| Formula | Case | Functional | Remark | Binding energy (positive if bound) relative to a free H atom (Fermi level at the VBM of amorphous InGaZnO4) [eV] | Binding energy (positive if bound) relative to a free H atom (Fermi level at mid-gap of amorphous InGaZnO4) [eV] | Binding energy (positive if bound) relative to a free H atom (Fermi level at the CBM of amorphous InGaZnO4) [eV] |
|---|---|---|---|---|---|---|
| Si substituting for Ga, with H added, near the a-Al2O3/a-InGaZnO4 interface | at a depth of 2.1 Å in amorphous InGaZnO4 from interface 1 | r2SCAN meta-GGA | one site in one model; not checked against measurements | 5.17 | 4.42 | 3.66 |